Calculated properties

underdense amorphous InGaZnO4 of density 4.75 g/cm³, Ga atom (neighbours O at 1.79, 1.82, 1.85 and 1.95 Å; nearest metal Zn at 3.12 Å), defect-free, quenched sample 4 by HSE06 ΔSCF on r2SCAN geometries (remark: not checked against measurements; a learned potential made the glass) -> Ga 2p BE shift vs. mean Ga BE of the defect-free film 0.25 eV